Computed values

We ran DFT-r2SCAN on a neutral C vacancy (site 3 of 4) in Zr7TaC4N4 (space group Pm) (32-atom cell, from the pure elements) and found that its defect formation enthalpy ΔHf is 0.81 eV.

We ran SCAN on a neutral Sb antisite on the In site (next to 1 As, 2 P and 1 Sb) in ordered InP0.75As0.125Sb0.125 (space group Amm2, no. 38) (vs. pure elements, 32 atoms/cell) (remark: doubtful: it includes the strain energy of another functional's geometry) and found that its defect formation enthalpy ΔHf is 2.15 eV.

We ran SevenNet-l3i5 (machine-learned potential) on a neutral As vacancy (site 3 of 4) in In3Ga2As4Sb (space group Cm) (30-atom cell, from the pure elements) and found that its defect formation enthalpy ΔHf is 1.85 eV.

When the neutral Te vacancy in LaCsSTe (space group R3m, no. 160) (vs. pure elements, 28 atoms/cell) is calculated with DFT-r2SCAN, the defect formation enthalpy ΔHf is 4.25 eV.